Computed values

Sn5SrBa4O15 (space group P4/mmm, #123); r2SCAN+rVV10 with independent particles and HSE06's gap; Abbe number 27.1; spread of the onset of absorption between polarisations 0.01 eV; electronic permittivity by independent particles 3.92; limiting solar efficiency of a film 500 nm thick 1.8 %; absorption coefficient at 589 nm 0.00 per μm